First-principles data

Compound	Space group	Functional	Remark	Piezoelectric modulus d$_{11}$ [pC/N]	Piezoelectric modulus d$_{12}$ [pC/N]	Piezoelectric modulus d$_{13}$ [pC/N]	Piezoelectric modulus d$_{15}$ [pC/N]	Piezoelectric modulus d$_{24}$ [pC/N]	Piezoelectric modulus d$_{26}$ [pC/N]
BaAs$_2$	Pc, No. 7	r²SCAN+rVV10 and r²SCAN	signs depend on the cell's orientation	0.3	-0.7	-0.3	-5.7	2.5	-5.0